First-principles data

With DFT (PBEsol), we obtain for the band of the antisymmetric Ru-C stretch of CH bonded to two C and Ru (mixed with the skeletal bend at CH bonded to two C and Ru; one mode per cell) at the reacting site before the step O-Ru(C5H5)* + H2O + H2O → O-Ru(OH)* + CpH + H2O (earlier: RuCp2 binds at O-H and loses Cp as CpH) on OH-terminated α-cristobalite SiO2(101) with 4.9 single Si-OH groups per nm² (computational cell 1.6 nm² in area) (remark: not checked against measurements; rough, from few k-points) an infrared intensity (per cell, summed over both in-plane directions) of 6.3 km/mol.